When the conversion of surface-bound NH₃ to surface-bound NH₂ and one H adatom on Ru(0001) with acac preadsorbed at an areal density of 1.9 nm⁻² (1.59 nm² cell, acac: acetylacetonate) is calculated with rev-vdW-DF2 (remark: this method missed its lab check on clean surfaces' barriers; the barrier may be too high, as the path starts above the reactants' lowest state; the clean surface's cell may differ in width), the transition-state destabilisation relative to the clean surface, both energies referenced to the gas (positive = less stable) is 0.13 eV.
When the loss of one Cl atom from adsorbed MoOCl₄ to the Mo(110) surface, leaving MoOCl₃* and Cl*, at a boron precoverage of 23.2 atoms per nm² (1.12 nm² surface supercell) is calculated with r²SCAN+rVV10//rev-vdW-DF2 (remark: the same calculation in rev-vdW-DF2 missed its lab check on clean surfaces' barriers; it binds differently on the clean surface; the clean surface's value is doubtful), the transition-state destabilisation relative to the clean surface, both energies referenced to the gas (positive = less stable) is 4.67 eV.